r²SCAN predicts that CuAl2-type CuIn2 (space group I4/mcm) has an atomic volume of 19 Å3/atom.